Q: What does r²SCAN on HSE06 geometries give for an O self-interstitial in ferroelectric orthorhombic hafnium oxide (charge -1, spin 1/2, about C1 symmetry, nucleus: O with 1 O at 2.00 Å and 3 Hf at 2.06 to 2.32 Å, part of the defect, 2.0 Å from the atom with the most spin) (remark: this charge is never the stable one; the electron may be partly the host's own; in a test radical the isotropic part was over 25% off the all-electron value)?
A: The Fermi contact hyperfine coupling a_iso of ¹⁷O is -99.6 MHz and the ¹⁷O axial hyperfine parameter b with A∥ = a + 2b is -60.4 MHz.

Q: What does r²SCAN on HSE06 geometries give for O-site C next to O-site C in alpha-quartz silica (charge -1, spin 1/2, about C1 symmetry, nucleus: O with 2 Si at 1.60 to 1.65 Å, 2.86 Å from the atom with the most spin) (remark: in a test radical the isotropic part was over 25% off the all-electron value)?
A: The Fermi contact hyperfine coupling a_iso of ¹⁷O is -12.8 MHz and the ¹⁷O axial hyperfine parameter b with A∥ = a + 2b is -4.00 MHz.